## NbWRu6Si4 (I4/mmm, #139), +0.5% strain applied along the [001] axis
DFT-PBEsol results
average lateral strain: -0.153 %